First-principles data

[r2SCAN ΔSCF on r2SCAN+rVV10 geometries] α-cristobalite SiO2(101) with 4.9 single silanols per nm², N atom (in C12H31AlN3; bonded to H, 2 C and Al; donating an H bond to O) of reacted Al(NEt2)3 (turned into C12H31AlN3 (with H from the slab, on O)), coverage 0.61 per nm² (remark: not checked against measurements; other products may be lower): core-level N 1s binding-energy shift (relative to N bonded to 2 C and Al in gaseous Al(NEt2)3) = 2.96 eV, initial-state part of the N 1s shift (relative to N bonded to 2 C and Al in gaseous Al(NEt2)3) = 3.23 eV, final-state (screening) part of the N 1s shift (relative to N bonded to 2 C and Al in gaseous Al(NEt2)3) = -0.27 eV